First-principles data

Calculations on Al₃Zn₃Ti₂ [Pmmm] with PBEsol yield a logarithmic mean energy of the phonons that couple of 25.7 meV and a product of λ and the phonons' mean square energy of 137 meV².
With PBEsol, we obtain for MoZrP [P4/nmm] a logarithmic mean energy of the phonons that couple of 15.1 meV, a London penetration depth without defects of 54 nm, a coherence length without defects of 188 nm, a spread of the superconducting gap over the Fermi surface of 76 % and a product of λ and the phonons' mean square energy of 236 meV².
With PBEsol, we obtain for rock-salt lanthanum monoxide [Fm3̄m] a logarithmic mean energy of the phonons that couple of 20.6 meV, a London penetration depth without defects of 37 nm, a coherence length without defects of 244 nm, a spread of the superconducting gap over the Fermi surface of 21 % and a product of λ and the phonons' mean square energy of 360 meV².
With PBEsol, we obtain for Bi₄ZnLa₂ [P4̄m2] a logarithmic mean energy of the phonons that couple of 8.7 meV and a product of λ and the phonons' mean square energy of 34 meV².
Calculations on Lu₃SeS₂ [P3̄m1] with PBEsol yield a logarithmic mean energy of the phonons that couple of 10.4 meV, a London penetration depth without defects of 47 nm, a coherence length without defects of 163 nm, a spread of the superconducting gap over the Fermi surface of 46 % and a product of λ and the phonons' mean square energy of 175 meV².
With PBEsol, we obtain for Zr6ZnBi2 [P-62m] a logarithmic mean energy of the phonons that couple of 14.4 meV and a product of λ and the phonons' mean square energy of 60 meV².
Calculations on Nd5AsSe4 [Immm] (spin-orbit: if heavy) with r2SCAN yield a logarithmic mean energy of the phonons that couple of 10.8 meV, a London penetration depth without defects in r2SCAN, with any correction for spin-orbit coupling of 45 nm, a coherence length without defects in r2SCAN, with any correction for spin-orbit coupling of 487 nm, a spread of the superconducting gap over the Fermi surface in r2SCAN, with any correction for spin-orbit coupling of 67 % and a product of λ and the phonons' mean square energy in r2SCAN, with any correction for spin-orbit coupling of 92 meV².
Calculations on LaMoGe3 [P63/mmc] with PBEsol yield a logarithmic mean energy of the phonons that couple of 12.5 meV, a London penetration depth without defects of 83 nm, a coherence length without defects of 1329 nm and a product of λ and the phonons' mean square energy of 108 meV².
Calculations on AlZr₃C₄ [Pm3̄m] with PBEsol yield a logarithmic mean energy of the phonons that couple of 31.0 meV, a London penetration depth without defects of 52 nm, a coherence length without defects of 622 nm and a product of λ and the phonons' mean square energy of 694 meV².
Calculations on BaPd3Ge [Imma] with PBEsol yield a logarithmic mean energy of the phonons that couple of 9.9 meV and a product of λ and the phonons' mean square energy of 61 meV².
Calculations on titanium nitride (TiN) with PBEsol yield a logarithmic mean energy of the phonons that couple of 36.2 meV, a London penetration depth without defects of 32 nm, a coherence length without defects of 71 nm, a spread of the superconducting gap over the Fermi surface of 41 % and a product of λ and the phonons' mean square energy of 1252 meV².
With r2SCAN, we obtain for HoScOs [Pnma] a logarithmic mean energy of the phonons that couple of 9.7 meV and a product of λ and the phonons' mean square energy in r2SCAN of 33 meV².
With PBEsol, we obtain for Y5AsS4 [I4/m] a logarithmic mean energy of the phonons that couple of 16.9 meV, a London penetration depth without defects of 41 nm, a coherence length without defects of 845 nm, a spread of the superconducting gap over the Fermi surface of 56 % and a product of λ and the phonons' mean square energy of 193 meV².
Calculations on SnTi₃N₂ [P6₃/mmc] with PBEsol yield a logarithmic mean energy of the phonons that couple of 33.1 meV, a London penetration depth without defects of 68 nm, a coherence length without defects of 16 nm, a spread of the superconducting gap over the Fermi surface of 35 % and a product of λ and the phonons' mean square energy of 1478 meV².
Calculations on Ni₆Pr₁₂Ge [Im3̄] with PBEsol yield a logarithmic mean energy of the phonons that couple of 7.6 meV, a London penetration depth without defects of 128 nm, a coherence length without defects of 35 nm, a spread of the superconducting gap over the Fermi surface of 24 % and a product of λ and the phonons' mean square energy of 81 meV².
With PBEsol, we obtain for YIn7 [Fm-3m] a logarithmic mean energy of the phonons that couple of 7.6 meV, a London penetration depth without defects of 39 nm, a coherence length without defects of 445 nm, a spread of the superconducting gap over the Fermi surface of 22 % and a product of λ and the phonons' mean square energy of 61 meV².
Calculations on Y₆CN₂ [C2/m] with r2SCAN yield a logarithmic mean energy of the phonons that couple of 22.7 meV and a product of λ and the phonons' mean square energy in r2SCAN of 271 meV².
With PBEsol, we obtain for Ir₃PrB₂ [P6/mmm] a logarithmic mean energy of the phonons that couple of 10.8 meV, a London penetration depth without defects of 60 nm, a coherence length without defects of 117 nm, a spread of the superconducting gap over the Fermi surface of 137 % and a product of λ and the phonons' mean square energy of 304 meV².
Calculations on AlZn [R3̄m] with PBEsol yield a logarithmic mean energy of the phonons that couple of 16.6 meV, a London penetration depth without defects of 23 nm, a coherence length without defects of 2210 nm and a product of λ and the phonons' mean square energy of 232 meV².
Calculations on NaZr3N4 [Pm-3m] (spin-orbit: if heavy) with r2SCAN yield a logarithmic mean energy of the phonons that couple of 35.4 meV, a London penetration depth without defects in r2SCAN, with any correction for spin-orbit coupling of 49 nm, a coherence length without defects in r2SCAN, with any correction for spin-orbit coupling of 331 nm, a spread of the superconducting gap over the Fermi surface in r2SCAN, with any correction for spin-orbit coupling of 18 % and a product of λ and the phonons' mean square energy in r2SCAN, with any correction for spin-orbit coupling of 943 meV².
With PBEsol, we obtain for dysprosium monoselenide (DySe) [Fm3̄m] a logarithmic mean energy of the phonons that couple of 9.1 meV, a London penetration depth without defects of 39 nm, a coherence length without defects of 224 nm, a spread of the superconducting gap over the Fermi surface of 67 % and a product of λ and the phonons' mean square energy of 97 meV².
Calculations on GaRhY [Pnma] with PBEsol yield a logarithmic mean energy of the phonons that couple of 11.6 meV, a London penetration depth without defects of 66 nm, a coherence length without defects of 296 nm, a spread of the superconducting gap over the Fermi surface of 41 % and a product of λ and the phonons' mean square energy of 112 meV².
Calculations on Ti4CN3 [Pm-3m] with PBEsol yield a logarithmic mean energy of the phonons that couple of 38.6 meV, a London penetration depth without defects of 37 nm, a coherence length without defects of 165 nm, a spread of the superconducting gap over the Fermi surface of 54 % and a product of λ and the phonons' mean square energy of 1160 meV².
With PBEsol, we obtain for Nb₂BN [Cmcm] a logarithmic mean energy of the phonons that couple of 26.5 meV, a London penetration depth without defects of 49 nm, a coherence length without defects of 316 nm, a spread of the superconducting gap over the Fermi surface of 265 % and a product of λ and the phonons' mean square energy of 682 meV².
With PBEsol, we obtain for ScPt2Si [Pnma] a logarithmic mean energy of the phonons that couple of 14.0 meV and a product of λ and the phonons' mean square energy of 130 meV².
Calculations on NaAu4In2 [I4/mmm] with r2SCAN yield a logarithmic mean energy of the phonons that couple of 4.1 meV, a London penetration depth without defects in r2SCAN of 44 nm, a coherence length without defects in r2SCAN of 448 nm, a spread of the superconducting gap over the Fermi surface in r2SCAN of 39 % and a product of λ and the phonons' mean square energy in r2SCAN of 39 meV².
Calculations on GaSc₄S₃ [R3̄m] (spin-orbit: if heavy) with r2SCAN yield a logarithmic mean energy of the phonons that couple of 16.0 meV, a London penetration depth without defects in r2SCAN, with any correction for spin-orbit coupling of 65 nm, a coherence length without defects in r2SCAN, with any correction for spin-orbit coupling of 247 nm, a spread of the superconducting gap over the Fermi surface in r2SCAN, with any correction for spin-orbit coupling of 66 % and a product of λ and the phonons' mean square energy in r2SCAN, with any correction for spin-orbit coupling of 241 meV².
Calculations on Al₃RuSc₄ [Im3̄m] with PBEsol yield a logarithmic mean energy of the phonons that couple of 16.6 meV, a London penetration depth without defects of 101 nm, a coherence length without defects of 12 nm, a spread of the superconducting gap over the Fermi surface of 55 % and a product of λ and the phonons' mean square energy of 416 meV².
Calculations on TiAlGe [I41/amd] with r2SCAN yield a logarithmic mean energy of the phonons that couple of 22.9 meV and a product of λ and the phonons' mean square energy in r2SCAN of 192 meV².
Calculations on La₄Pb₂Cl₃ [P3̄m1] with PBEsol yield a logarithmic mean energy of the phonons that couple of 9.6 meV, a London penetration depth without defects of 136 nm, a coherence length without defects of 1409 nm and a product of λ and the phonons' mean square energy of 58 meV².
With PBEsol, we obtain for Zr₂SiN [P6₃/mmc] a logarithmic mean energy of the phonons that couple of 20.7 meV, a London penetration depth without defects of 45 nm, a coherence length without defects of 189 nm, a spread of the superconducting gap over the Fermi surface of 64 % and a product of λ and the phonons' mean square energy of 522 meV².
With PBEsol, we obtain for ScTi2Al5 [I4/mmm] a logarithmic mean energy of the phonons that couple of 24.9 meV and a product of λ and the phonons' mean square energy of 202 meV².